First-principles data

| crystal | system | method | result |
|---|---|---|---|
| first transition state (TS1) along the pathway by which H3PO4 breaks the Ga–O bond of Ga(OH)2(H2O)-OGa(OH)2(H2O) (a cluster representing Ga2O3) in water | 3 further explicit waters, etchant at 1 mol/L, a path on which the metal first binds the new group; at this point: Ga-O forms | ωB97M-V/SMD//B3LYP-D4 | Ga-O Wiberg bond order (forming bond) 0.21 |
| initial intermediate of the aqueous cleavage of the Ga-O bond in Ga(OH)2(H2O)-OGa(OH)2(H2O), a cluster model for Ga2O3, by H2O2 with its O-O bond intact | 3 further explicit waters, etchant at 1 mol/L, a path on which the metal first binds the new group; at this point: with the bond whole and a new group other than water on the metal | ωB97M-V/SMD//B3LYP-D4 | Ga-O WBO (bond to leaving group) 0.46 |
| intermediate (IM) on the aqueous-phase pathway for Ga–O bond breaking by HF in the GaCl2(H2O)-OGa(OH)2(H2O) cluster model of Ga2O3 | 3 further explicit waters, etchant at 1 mol/L, a path on which the metal first binds the new group; at this point: with the bond whole and a new group other than water on the metal | ωB97M-V/SMD//B3LYP-D4 | Ga-O WBO (bond to leaving group) 0.52; intrinsic atomic orbital (IAO) charge on the Ga center 1.12 e; IAO partial charge of the leaving oxygen atom -0.84 e; WBI of the newly formed Ga–F bond 0.53 |